Calculated properties

Within PBEsol on HSE06 geometries, the point defect Rh_Mg in rocksalt MgO (charge 0, spin 1/2, about D4h symmetry, nucleus: Mg with 6 O at 2.09 to 2.10 Å, 4.22 Å from the atom with the most spin, mean of 4 alike) (remark: the isotropic part lacks core polarization) is found to have an isotropic ²⁵Mg hyperfine coupling a of -0.94 MHz and an axial ²⁵Mg hyperfine coupling b (A∥ = a + 2b) of -0.10 MHz. The Mg_Ga–B_Ga complex in wurtzite GaN (space group P6₃mc, no. 186) (charge 0, spin 1/2, about C1 symmetry, nucleus: Mg with 4 N at 2.03 to 2.13 Å, part of the defect, 3.81 Å from the atom with the most spin) was studied in r²SCAN on HSE06 geometries (remark: the isotropic part lacks core polarization), where its isotropic ²⁵Mg hyperfine coupling a equals 0.02 MHz and its axial ²⁵Mg hyperfine coupling b (A∥ = a + 2b) equals -0.07 MHz. The Si_Hf–Mg_Hf complex in ordered Hf₀.₅Zr₀.₅O₂ (space group Pc, no. 7) (polar orthorhombic phase, Hf and Zr in alternate (001) planes, charge -1, spin 1/2, about C1 symmetry, nucleus: Mg with 6 O at 2.02 to 2.42 Å, part of the defect, 5.24 Å from the atom with the most spin) was studied in PBEsol on HSE06 geometries (remark: this charge is never the stable one; the isotropic part lacks core polarization), where its isotropic ²⁵Mg hyperfine coupling a equals 0.12 MHz and its axial ²⁵Mg hyperfine coupling b (A∥ = a + 2b) equals -0.04 MHz. Within HSE06, the Hᵢ–Mg_Al complex in θ-Al₂O₃ (space group C2/m, no. 12) (charge -1, spin 1/2, on the Al site with 6 O at a mean 1.93 Å, about C1 symmetry, nucleus: Mg with 6 O at 1.97 to 2.12 Å, part of the defect, 2.52 Å from the atom with the most spin) (remark: this charge is never the stable one; the isotropic part lacks core polarization) is found to have an isotropic ²⁵Mg hyperfine coupling a of 0.88 MHz and an axial ²⁵Mg hyperfine coupling b (A∥ = a + 2b) of -0.15 MHz.